Calculated properties

At the r2SCAN level, Zr<sub>2</sub>CBr<sub>2</sub> MXene shows a ΔH<sub>f</sub> of -1.45 eV/atom.

At the r2SCAN+D4 level, GeSiTe3 (space group P-1) shows a theoretical E<sub>gap</sub> of 1.22 eV.

At the r2SCAN level, the (001) surface of V20RuSi4C7 (space group Cmm2) shows a γ<sub>surf</sub> of 2.53 J/m².

According to r2SCAN, a dilute Cl impurity in Ti<sub>3</sub>SiC<sub>2</sub> MAX phase has an E<sub>sol</sub>(Cl_C) of 0.80 eV, an E<sub>sol</sub>(Cl_C) at the solubility limit of 3.33 eV and a change in supercell volume on replacing one carbon atom with chlorine of 7.6 Å^3.

According to a search for hops corrected in HSE06 (with a learned potential, which alone relaxed some or all structures), CaV<sub>2</sub>O<sub>4</sub> (space group Fddd) has a HSE06 diffusion barrier for interstitial hydrogen along the most favourable path of 0.531 eV.

According to r2SCAN, AgCd2AlS4 (space group I-42m) has an atomic volume of 23.3 Å³ per atom.

According to r2SCAN, Tl5CeS4 (space group C2/m) has a density ρ of 7.00 g/cm3, a decomposition energy (negative if stable) of 14 meV per atom and a cohesive energy of 3.56 eV/atom.

According to r2SCAN, the (130) surface plane of Zr<sub>4</sub>AlN<sub>2</sub> (space group Cmcm) (remark: on (130), next to Zr) has a DFT-r2SCAN reaction barrier for H<sub>2</sub>O dissociation from the adsorbed molecular precursor of 0.30 eV, an E<sub>ads</sub>(dissociated H<sub>2</sub>O, adjacent fragments, r2SCAN) of -2.86 eV and a transition-state energy E<sub>TS</sub> for dissociative adsorption of H<sub>2</sub>O (r²SCAN) of -0.597 eV.

According to r2SCAN, BaZnSiO4 (space group P63) has a net magnetic moment μ of 0.00 μ_B/atom.

According to r2SCAN+rVV10, the (211) surface of Sb5Se8 (space group F-43m) has a γ<sub>surf</sub> of 0.23 J/m².

According to r2SCAN+rVV10, the (111) surface of Cs2Ba2(CO3)3 (space group I213) has a γ<sub>surf</sub> of 0.60 J/m².

At the r2SCAN+rVV10 level, InAs<sub>2</sub>Te (space group P4/mmm) shows an atomic volume of 24.4 Å³ per atom.